First-principles data

Crystal & Symmetry & Case & Method & Remark & Result \\
\hline
bare (110) face of molybdenum & - & reaction MoO2Cl2 → MoOCl2* + O* at a full inhibitor layer of thiophene (bound by thiophene → C4H4S*; 2.6 per nm²), 1.54 nm² cell, gas at 10 Pa & transition-state theory on optB88-vdW//r2SCAN+rVV10 & not checked against measurements; the product can fall back, so it assumes a further step that takes 1 s; with estimated vibrations & log10(r_net / s⁻¹) per site at 250 °C, competing reactions neglected -8.2; log10(r_net / s⁻¹) per site at 400 °C, competing reactions neglected -6.5; log10(r_net / s⁻¹) per site at 550 °C, competing reactions neglected -7.3 \\
monoclinic HfO2 & P21/c & interstitial Au, charge 0, spin 1/2, about C1 symmetry, nucleus: O with 3 Hf at 2.12 to 2.23 Å and 1 Au at 2.26 Å, 2.26 Å from the atom with the most spin & DD-PBE0 on HSE06 geometries & this charge is never the stable one & ¹⁷O A_iso -48.4 MHz; ¹⁷O anisotropic hfi parameter (A∥ − a)/2 -31.5 MHz; quadrupolar coupling constant χ of oxygen-17 -2.73 MHz; spin density integrated over the atom's Voronoi cell 0.183 electrons \\
Ag & Fm-3m & substrate-free layer, 3.08 nm thick, parallel to the (111) plane, 13 atomic layers, 300 K, current along [10-1] & PBEsol + non-self-consistent spin-orbit coupling on rescaled r2SCAN geometries & not checked against measurements & width-normalised ballistic conductance for a chemical potential shift of -0.2 eV 35.0 G₀/nm; width-normalised ballistic conductance for a chemical potential shift of -0.1 eV 35.5 G₀/nm; width-normalised ballistic conductance for a chemical potential shift of +0.1 eV 36.2 G₀/nm; width-normalised ballistic conductance for a chemical potential shift of +0.2 eV 36.4 G₀/nm \\
gaseous Zn(tBu)2 & - & name: bis(tert-butyl)zinc & ωB97M-V without VV10//ωB97X-D3(BJ) & - & magnitude of the dipole moment 0.00 D \\
HfO4Zr & P21 & C interstitial, an ordered alloy & r2SCAN & - & nearest-neighbour distance d_NN of C (neighbour: O), charge +4 1.28 angstrom; nearest-neighbour distance d_NN of C (neighbour: O), charge +2 1.29 angstrom; nearest-neighbour distance d_NN of C (neighbour: O), charge -1 1.38 angstrom; nearest-neighbour distance d_NN of C (neighbour: O), charge -2 1.47 angstrom \\
NTa & P-6m2 & WC-type structure, under a constant hydrostatic tension of 2 GPa, in tension along [0001], other stresses relaxed, stress and strain counted from the hydrostatic state & r2SCAN & - & transverse strain along [2-1-10] at 1% tensile strain -0.2 %; transverse strain along [2-1-10] at 2.5% tensile strain -0.4 %; transverse strain along [2-1-10] at 5% tensile strain -0.7 %; transverse strain along [2-1-10] at 7.5% tensile strain -1.0 %; transverse strain along [2-1-10] at 10% tensile strain -1.2 %; transverse strain along [2-1-10] at 12.5% tensile strain -1.4 % \\
Si dangling bond (backed by one Ge, one O and one Si) near the interface of HfO2/SiO2 on Si0.75Ge0.25(001) strained to Si & - & 0.6 Å into the Si0.75Ge0.25 from interface 1, the upper (001) face of Si0.75Ge0.25 against SiO2, total charge 0, reaction: Si-H + H′2 → Si-H′ + HH′ & RPBE & one path at one site in one model; the same calculation in HSE06 missed its lab check & reaction energy -0.29 eV \\
α-PbO2-type TiO2 with 2 Ga and 2 Ta both substituting for Ti per 8 formula units & - & lowest arrangement found, stress-free & PBEsol & the same calculation in r2SCAN+rVV10 missed its lab check; these methods wrongly put other TiO2 phases below rutile; the α-PbO2-type cell's phonons weren't tested & relative phase energy E − E(rutile) -48.3 meV per formula unit \\
aqueous SiF3-OSi(NH2)3 + HF reaction (Si–O cleavage, silicon oxynitride cluster model) & - & 3 further explicit waters, etchant at 1 mol/L, associative path & r2SCAN-D4/SMD//B3LYP-D4 & this method missed its lab check; no saddle was found, so a constrained structure stands in for it; in ωB97M-V/SMD it lies below a neighboring minimum, so is no barrier from that side & G(TS1) − G(separated reactants) for Si–O formation at 25 °C 2.9 kJ mol⁻¹ \\
Cu & Fm-3m & step edge parallel to [1-12] between (110) terraces, unreconstructed, one layer high & PBEsol & the same calculation in r2SCAN+rVV10 missed its lab check; not converged with the slab's thickness or the k-mesh; sensitive to numerical error, as the lowest step costs so little & ratio of this step's formation energy per unit length to that of the step along [1-10] 22.92 \\
Ni2Sb2Sr & I4/mmm & r2SCAN structure & r2SCAN + Boltzmann transport with a constant relaxation time & this method missed its lab check on Hall coefficients for a constant mean free path & ordinary low-field Hall coefficient R_H for B ∥ a at 295 K (negative for electrons) 2.64 ×10⁻¹⁰ m³/C; low-field ordinary R_H (295 K, H ∥ c) -0.511 ×10⁻¹⁰ m³/C; ordinary R_H at 295 K (low-field limit, directional average, negative if electron-like) 1.59 ×10⁻¹⁰ m³/C \\
proton dissociation step [Cr(NH3)4(H2O)2]^3+ <=> [Cr(NH3)4(OH)(H2O)]^2+ + H^+ in water & - & - & ωB97M-V/SMD//B3LYP-D4 with 12 explicit outer waters & this method missed its lab check; the method's mean absolute error on like measurements is 1.6 log units & pKa (25 °C) 2.2; Δ_rG⦵(25 °C) 12.3 kJ mol⁻¹ \\
reaction Ti(CH3NCH2)(N(CH3)2)* → Ti(N(CH3)2)* + CH3NCH2* on Si/Ti-terminated C54-TiSi2(131) (axes a < b < c) & - & - & RPBE//rev-vdW-DF2 & the barrier may be too low, as DFT didn't follow the whole path & activation energy (E_a) relative to the adsorbed reactant state 1.82 eV \\
the gas-phase protolysis MoOCl4 + HN(CH3)2 → MoO(N(CH3)2)Cl3 + HCl & - & - & CCSD(T)//ωB97X-D3(BJ) & the same calculation in ωB97M-V missed its lab check on activation energies; its basis overbinds saddles with such heavy atoms, so the barrier is probably too low & activation enthalpy at 298 K relative to the separated reactants on the singlet surface 16.1 kJ mol⁻¹ \\
the gas-phase dissociative ionization e⁻ + AlH(NMe3) → Al(NMe3)⁺ + H + 2 e⁻ & - & - & B2GP-PLYP-D3(BJ)//ωB97X-D3(BJ) & not checked against measurements & thermodynamic energy threshold E_thr at 0 K 7.57 eV \\
amorphous SiO2 surface with an OH density of 4.1 nm⁻² & - & reaction Ru(C6H6)(chd) → Ru(C6H6)* + chd (Ru(C6H6)(chd) = (benzene)(1,3-cyclohexadiene)ruthenium) at a full inhibitor layer of acetic acid (bound by AcOH + OH* → C2H3O2* + H2O; 3.4 per nm²), 1.45 nm² cell & rev-vdW-DF2//r2SCAN+rVV10 & not checked against measurements; one patch of a glass that a learned potential made; the separated products may be too high; the slab has a lower form & ΔE, separated reactants → separated products 2.74 eV \\